Calculated properties

PBEsol gives a neutral Ag vacancy (6-fold site) in Ag5Pb2O6 (P-31m) (26-atom cell) an electronic DOS in a window of about ±0.4 eV centered on the Fermi energy of 0.086 states/eV per atom.

OFR2 gives an Au dopant on a Mg site (Au_Mg) in MgV2O4 (magnesium vanadium oxide) (I41/amd, tetragonal) (1 in every 4 substituted) (remark: not the ground state) an electronic DOS in a window of about ±0.4 eV centered on the Fermi energy of 0.511 states/eV per atom, a spin polarisation of the electronic states near the Fermi level of 96.44 %, a total magnetic moment per cell of 15 μ_B and a largest single-site spin moment (m_max) of 1.764 μ_B.